DFT results

At the r2SCAN+rVV10 level, the reaction GeH4(g) → GeH3* + H* (dissociative adsorption; GeH3 goes to the Si atom and H to the As atom) at the two atoms of one dimer (bare Si and bare As) on adsorbate-free Si(001)-(2×1) (2.36 nm² supercell) (remark: not checked against measurements) shows an adsorption energy before reaction (negative if bound) of -0.09 eV and a reaction energy (from the separated reactants to the product, at the best site found) of -1.36 eV.